{"compound": "Fe₃Ga₄", "space_group": "C2/m", "system": "for T = 300 K", "method": "DFT (r2SCAN)", "remark": "metallic, and in good metals electrons carry most of the heat; the lattice part leaves out scattering by electrons, so may be too high", "intragranular κ_lat along the a axis (grain size 100 nm) [W/(m·K)]": 1.8, "lattice thermal conductivity κ_L of an individual 100 nm crystallite along the b axis [W/(m·K)]": 1.6, "c-axis lattice thermal conductivity of a single 100 nm grain [W/(m·K)]": 1.9}
{"compound": "ErSeI", "space_group": "Pmmn", "system": "for T = 600 K", "method": "r2SCAN+rVV10", "intragranular κ_lat along the a axis (grain size 100 nm) [W/(m·K)]": 1.5, "lattice thermal conductivity κ_L of an individual 100 nm crystallite along the b axis [W/(m·K)]": 1.4, "c-axis lattice thermal conductivity of a single 100 nm grain [W/(m·K)]": 0.24}
{"compound": "Ba₂Ca₂SbAsO", "space_group": "I4mm", "system": "for T = 300 K", "method": "r2SCAN+rVV10", "intragranular κ_lat along the a axis (grain size 100 nm) [W/(m·K)]": 2.6, "lattice thermal conductivity κ_L of an individual 100 nm crystallite along the b axis [W/(m·K)]": 2.6, "c-axis lattice thermal conductivity of a single 100 nm grain [W/(m·K)]": 0.79}
{"compound": "Mg₃BN₃ (magnesium boronitride)", "space_group": "P6₃/m", "system": "for T = 300 K", "method": "DFT (r2SCAN)", "intragranular κ_lat along the a axis (grain size 100 nm) [W/(m·K)]": 8.7, "lattice thermal conductivity κ_L of an individual 100 nm crystallite along the b axis [W/(m·K)]": 8.7, "c-axis lattice thermal conductivity of a single 100 nm grain [W/(m·K)]": 8.3}
{"compound": "LaMg₃Sb₃", "space_group": "R3̄", "system": "for T = 300 K", "method": "r2SCAN+rVV10", "intragranular κ_lat along the a axis (grain size 100 nm) [W/(m·K)]": 1.8, "lattice thermal conductivity κ_L of an individual 100 nm crystallite along the b axis [W/(m·K)]": 1.8, "c-axis lattice thermal conductivity of a single 100 nm grain [W/(m·K)]": 2.3}
{"compound": "tetragonal Ba₂YCu₃O₆", "system": "for T = 600 K", "method": "DFT (r2SCAN)", "intragranular κ_lat along the a axis (grain size 100 nm) [W/(m·K)]": 2.4, "lattice thermal conductivity κ_L of an individual 100 nm crystallite along the b axis [W/(m·K)]": 2.4, "c-axis lattice thermal conductivity of a single 100 nm grain [W/(m·K)]": 0.81}
{"compound": "Ni5O8", "space_group": "C2/m", "system": "at 300 K", "method": "r2SCAN+U", "intragranular κ_lat along the a axis (grain size 100 nm) [W/(m·K)]": 8.5, "lattice thermal conductivity κ_L of an individual 100 nm crystallite along the b axis [W/(m·K)]": 22, "c-axis lattice thermal conductivity of a single 100 nm grain [W/(m·K)]": 20}
{"compound": "Be₂SiO₄ (beryllium orthosilicate)", "space_group": "R3̄", "system": "for T = 600 K", "method": "DFT (r2SCAN)", "intragranular κ_lat along the a axis (grain size 100 nm) [W/(m·K)]": 11, "lattice thermal conductivity κ_L of an individual 100 nm crystallite along the b axis [W/(m·K)]": 11, "c-axis lattice thermal conductivity of a single 100 nm grain [W/(m·K)]": 20}
{"compound": "Ba₂Ti₄O₉F₂", "space_group": "C2/m", "system": "for T = 300 K", "method": "DFT (r2SCAN)", "intragranular κ_lat along the a axis (grain size 100 nm) [W/(m·K)]": 2.1, "lattice thermal conductivity κ_L of an individual 100 nm crystallite along the b axis [W/(m·K)]": 3.6, "c-axis lattice thermal conductivity of a single 100 nm grain [W/(m·K)]": 2.0}